Within LAK with a full core hole on r²SCAN geometries, the mean spectrum of 8 random O atoms in amorphous Ga-Zn oxide (Ga:Zn = 1:5) (defect-free, quenched sample 6, 1 eV broadening, energy scale calibrated to ZnO's measured peak) (remark: not checked against measurements; a learned potential made the glass) is found to have a peak cross-section of the O K-edge absorption (the only peak) of 1.04 Mb.
Within r2SCAN, cubic SrTiO3 (Pm-3m) with a 2.08% F fraction on the O sublattice (1.0×10²¹ cm⁻³) (periodic neutral impurities, r2SCAN lattice of the undoped host, spin-orbit coupling neglected) (remark: not checked against measurements; forms that distort the whole host were lower) is found to have a Fermi level above the conduction band edge of 0.150 eV.
The 11 non-hydroxyl O atoms (those within 4 Å of the defect) at interstitial H (charge +1; as a hydroxyl; nearest metals Ga at 2.2 Å, Zn at 2.4 Å, Zn at 2.4 Å, Zn at 2.5 Å and In at 2.7 Å) in a-InGaZnO4 (cooling rate 3 K/ps) was studied in r2SCAN (remark: not checked against measurements; a learned potential made the glass; without the cell's charged background, about 0.2 eV higher per unit of positive charge), where its mean initial-state O 1s binding-energy shift (relative to the same atoms without the defect) equals 0.21 eV.
A substitutional Hf impurity at the Ga site in alpha-Ga2O3 (R-3c) (in the q = +1 charge state) was studied in PBEsol (partly with r²SCAN force constants) + T-matrix (remark: not checked against measurements; the defect's scattering is probably a little low; a charged defect's resonance can depend on the cell's size), where its lowest resonant phonon-scattering frequency (sharp or broad, from the scattering phase shifts) equals 3.0 THz.
Within harmonic transition-state theory on r²SCAN+rVV10//rev-vdW-DF2, the reaction MoCp(CO)2(NO)* + O* → Mo(CO)2(NO)* + cyclo[CH(O)CHCHCHCH]* on Mo(111) (remark: the same calculation in rev-vdW-DF2 missed its lab check on barriers; an adsorbate's ring lies on the surface, and has nearly left its metal; the path's real top is probably higher; only an estimate, as no saddle converged) is found to have a log10 of the forward rate constant in s⁻¹ (200 °C, per site at unit coverages) of -12.8, a log10 of the forward rate constant in s⁻¹ (300 °C, per site at unit coverages) of -8.5 and a log10 of the forward rate constant in s⁻¹ (400 °C, per site at unit coverages) of -5.4.
Within PBEsol on r²SCAN geometries, vacancy-assisted Ti migration in N1 V2 (P-31m) (V-site substitutional–vacancy pair, vacancy also on the V site) (remark: the same calculation in r2SCAN missed its lab check; a lower path may be missing) is found to have an activation energy of diffusion at a fixed vacancy concentration of 2.65 eV.
Within r²SCAN+rVV10, AlN(0001), with NH2 on three in four of the top Al atoms and NH3 on the rest, after adsorbing 4.0 HCl per nm² (1.00 nm² cell) (remark: the polar slab has an unscreened field) is found to have a mean Bader charge before the modification (surface N bonded to 1 H of the added atoms) of -1.52 e and a mean Bader charge after the modification (surface N bonded to 1 H of the added atoms) of -1.44 e.
Within G0W0@ωB97X-D3(BJ)//ωB97X-D3(BJ), gaseous InCl2(NMe2) (name: dichloro(dimethylamido)indium) (remark: not checked against measurements) is found to have a binding energy of occupied level 14 (counted from the highest, with levels of like energy grouped) of 23.2 eV, a binding energy of occupied level 15 (counted from the highest, with levels of like energy grouped) of 24.0 eV, a binding energy of occupied level 16 (counted from the highest, with levels of like energy grouped) of 24.3 eV, a binding energy of occupied level 17 (counted from the highest, with levels of like energy grouped) of 25.6 eV, a binding energy of occupied level 18 (counted from the highest, with levels of like energy grouped) of 26.0 eV and a binding energy of occupied level 19 (counted from the highest, with levels of like energy grouped) of 26.0 eV.